Calculated properties

## MoBe₁₂ (space group I4/mmm, No. 139), r2SCAN structure
PBEsol + Boltzmann transport with a constant mean free path results
remark: not checked against measurements
three-axis average of the transverse orbital MR at a field-mean free path product of 100 T nm: 2.8 %
three-axis average of the transverse orbital MR at a field-mean free path product of 1000 T nm: 68 %
ordinary (orbital) longitudinal magnetoresistance averaged over three axes at a field–mean-free-path product of 100 T nm: 1.2 %
ordinary (orbital) longitudinal magnetoresistance averaged over three axes at a field–mean-free-path product of 1000 T nm: 18 %

## Mg₃Hg (space group P6₃/mmc, No. 194), r2SCAN structure
LAK + Boltzmann transport with a constant mean free path results
remark: not checked against measurements
three-axis average of the transverse orbital MR at a field-mean free path product of 100 T nm: 1.7 %
three-axis average of the transverse orbital MR at a field-mean free path product of 1000 T nm: 55 %
ordinary (orbital) longitudinal magnetoresistance averaged over three axes at a field–mean-free-path product of 100 T nm: 0.54 %
ordinary (orbital) longitudinal magnetoresistance averaged over three axes at a field–mean-free-path product of 1000 T nm: 11 %

## Zr5Sn3S (space group P63/mcm), r2SCAN structure
HSE06 + Boltzmann transport with a constant mean free path results
remark: not checked against measurements
three-axis average of the transverse orbital MR at a field-mean free path product of 100 T nm: 2.9 %
three-axis average of the transverse orbital MR at a field-mean free path product of 1000 T nm: 60 %
ordinary (orbital) longitudinal magnetoresistance averaged over three axes at a field–mean-free-path product of 100 T nm: 1.6 %
ordinary (orbital) longitudinal magnetoresistance averaged over three axes at a field–mean-free-path product of 1000 T nm: 28 %

## CuNbTe2 (space group P21/m), r2SCAN structure, axes b < a < c
LAK + Boltzmann transport with a constant mean free path results
remark: not checked against measurements
three-axis average of the transverse orbital MR at a field-mean free path product of 100 T nm: 2.0 %
three-axis average of the transverse orbital MR at a field-mean free path product of 1000 T nm: 54 %
ordinary (orbital) longitudinal magnetoresistance averaged over three axes at a field–mean-free-path product of 100 T nm: 1.0 %
ordinary (orbital) longitudinal magnetoresistance averaged over three axes at a field–mean-free-path product of 1000 T nm: 24 %

## Na2CdPb (space group F-43m), r2SCAN structure
r2SCAN + Boltzmann transport with a constant mean free path results
remark: not checked against measurements
three-axis average of the transverse orbital MR at a field-mean free path product of 100 T nm: 4.3 %
three-axis average of the transverse orbital MR at a field-mean free path product of 1000 T nm: 160 %
ordinary (orbital) longitudinal magnetoresistance averaged over three axes at a field–mean-free-path product of 100 T nm: 4.2 %
ordinary (orbital) longitudinal magnetoresistance averaged over three axes at a field–mean-free-path product of 1000 T nm: 99 %

## BaRu2Ge2 (space group Fddd), r2SCAN structure, axes a < b < c
PBEsol + Boltzmann transport with a constant mean free path results
remark: not checked against measurements
three-axis average of the transverse orbital MR at a field-mean free path product of 100 T nm: 2.7 %
three-axis average of the transverse orbital MR at a field-mean free path product of 1000 T nm: 83 %
ordinary (orbital) longitudinal magnetoresistance averaged over three axes at a field–mean-free-path product of 100 T nm: 1.4 %
ordinary (orbital) longitudinal magnetoresistance averaged over three axes at a field–mean-free-path product of 1000 T nm: 35 %

## Li2PtIn (space group F-43m), r2SCAN structure
PBEsol + Boltzmann transport with a constant mean free path results
remark: not checked against measurements
three-axis average of the transverse orbital MR at a field-mean free path product of 100 T nm: 0.36 %
three-axis average of the transverse orbital MR at a field-mean free path product of 1000 T nm: 17 %
ordinary (orbital) longitudinal magnetoresistance averaged over three axes at a field–mean-free-path product of 100 T nm: 0.20 %
ordinary (orbital) longitudinal magnetoresistance averaged over three axes at a field–mean-free-path product of 1000 T nm: 6.9 %

## CdMo6S8 (space group R-3), r2SCAN structure
r2SCAN+SOC + Boltzmann transport with a constant mean free path results
remark: not checked against measurements
three-axis average of the transverse orbital MR at a field-mean free path product of 100 T nm: 1.1 %
three-axis average of the transverse orbital MR at a field-mean free path product of 1000 T nm: 33 %
ordinary (orbital) longitudinal magnetoresistance averaged over three axes at a field–mean-free-path product of 100 T nm: 0.70 %
ordinary (orbital) longitudinal magnetoresistance averaged over three axes at a field–mean-free-path product of 1000 T nm: 19 %